Calculated properties

formula	space group	case	theory	remark	IP [eV]	measured
ordered Sn₀.₅Si₀.₅O₂(010) surface	Cmmm	12.9 Å slab	DFT (LDA)	-	7.60	-
carborundum(101̄0) surface	P6₃/mmc	5.0 Å slab	DFT-PBEsol	-	5.86	SiC (phase not stated): ionisation energy 6.5 eV (approximate value)
InGa2Al2P5	R3m	(11-20) surface, 5.9 Å film	DFT-PBEsol	-	5.50	-
wurtzite zinc monosulfide(112̄0) surface	P6₃mc	7.6 Å slab	DFT-PBEsol	-	6.21	ZnS (phase not stated): ionisation energy 7.5 eV
ordered In₀.₅Ga₀.₅Se	P6₃mc	two-dimensional crystal, layer number N = 1	HSE06@PBE	doubtful	6.49	-
GeBi₂Te₄	R3m	two-dimensional crystal, layer number N = 1	hybrid DFT (HSE06)	doubtful	4.83	-
lithium alanate(110) surface	P4̄3m	5.7 Å slab	hybrid DFT (HSE06)	-	7.89	-
Sr₂MgH₆(101̄0) surface	P3̄m1	9.4 Å slab	DFT-PBE	-	2.76	-
diantimony trisulfide	R3̄m	two-dimensional crystal, number of layers: 3	DFT (r2SCAN)	-	5.58	-
Al4SiO8	C2/m	(001) surface, 22.1 Å film	RPBE	-	6.43	-
zirconium(IV) oxide(100) surface	Pca2₁	7.9 Å slab	optB88-vdW	-	7.32	-
Mo₄S₅SeTe₂	Cm	two-dimensional crystal, number of layers: 2	PBE0@PBE	doubtful	4.88	-
alpha-cristobalite silicon(IV) oxide(100) surface	P4₃2₁2	10.2 Å slab	LAK	-	7.45	SiO2 (amorphous): ionisation energy 9.4 eV
MgAgAs-type ScAuSn(110) surface	-	4.6 Å slab	hybrid DFT (HSE06)	-	4.20	-
ordered InSe₀.₅S₀.₅	Cm	two-dimensional crystal, number of layers: 2	PBE+D3(BJ)	doubtful	5.77	-
PbSnSeTe(112̄0) surface	R3m	6.6 Å slab	HSEsol	-	4.67	-